Calculated properties

r2SCAN+U run on monoclinic bismuth manganite (P21/c, #14) finished: ΔE_hull = 22 meV per atom, crystallographic density Dx = 8.39 g/cm³, formation energy E_f calculated with spin–orbit coupling (SOC) = -1.591 eV/atom; vs measured: BiMnO3 (perovskite): density 8.43 g/cm³ (from unit-cell volume)
r2SCAN run on tetragonal MoWErNaO8 (I-4, #82) finished: effective mass of electrons in the (001) plane = 1.8 m₀